DFT results

Formula; Space group; Case; Theory; Remark; Result; observed
YScTa; I4mm, #107; -; HSE06; -; "electronic DOS in a window of about ±0.2 eV centered on the Fermi energy 0.748 states/eV per atom; average vF 3.480 10⁵ m/s"; -
SnGe3Se3Te; Pm, #6; under biaxial strain of -1.6% in the (001) plane; rVV10; -; "E_strain 3.110 meV per atom; average in-plane stress (tensile positive) -1.161 GPa"; -
Mg7S5SeTe; R3m, #160; -; B3LYP+SOC; -; computed minimum direct band gap 1.935 eV; -
BaNi3; R-3m, #166; -2% [0001] uniaxial strain; OFR2; -; "electronic DOS in a window of about ±0.2 eV centered on the Fermi energy 0.854 states/eV per atom; average vF 2.935 10⁵ m/s; E_strain 3.530 meV per atom; uniaxial tensile stress (negative in compression) -2.655 GPa"; -
Be2Si2P3As; C2; -; PBEsol; doubtful; "average ε∞ 10.07; directionally averaged long-wavelength refractive index 3.173"; -
Cd7S5Te2; R3m; -; r2SCAN; -; V/N 28 Å3/atom; -
HgSn2ZnSe4; C2/m, #12; -; PBEsol; -; computed energy band gap 0.0 eV; -
BaGeAs2O8; C2/m, #12; under biaxial strain of -3% in the (001) plane; G0W0+BSE; -; BSE refractive index at 589 nm 1.811; -
TiSiC2; P3m1, #156; -; PBEsol; -; "shear modulus (VRH average) 77.74 GPa; modulus of elasticity (Hill average) 203.8 GPa; elastic stiffness constant C11 347.7 GPa; elastic stiffness constant C12 133.2 GPa; elastic stiffness constant C13 136.5 GPa"; -
Zr3Mo3C4; C2, #5; -; r2SCAN+D3(BJ)-ATM; -; electronic DOS in a window of about ±0.2 eV centered on the Fermi energy 0.508 states/eV per atom; -
BeTe; P42/mnm, #136; at a pressure of 1 GPa; GLLB-SC; -; computed energy band gap 3.1 eV; BeTe (zinc blende, F-43m) at ambient pressure: band gap = 2.8 eV (300 K, indirect, optical reflection)
Au3CuAg2; C2/m, #12; -; HSE12s+SOC; -; V/N 17 Å3/atom; -